Computed values

DFT (r2SCAN) predicts that AuSb (space group P63/mmc) (remark: doubtful: two programs disagree under PBEsol) has a ρ(300 K) of 16.6 micro-ohm cm.
DFT (r2SCAN) gives Al3Ta2 (space group Fdd2) a ρ(300 K) of 89.1 micro-ohm cm.